Computed values

free-standing (100) slab of antipolar orthorhombic (Pbca) HfO2 with 6 cation layers, indexed on a 10.0 × 5.2 × 5.0 Å cell, at -3% biaxial strain, bare by HSE06 on r²SCAN+rVV10 geometries (remark: not checked against measurements; it may have no barrier to the lower form; only metastable; the k-mesh can miss a band edge) -> electron affinity (from the bulk band edge, face with the higher vacuum level) 2.98 eV, electron affinity (from the bulk band edge, face with the lower vacuum level) 2.92 eV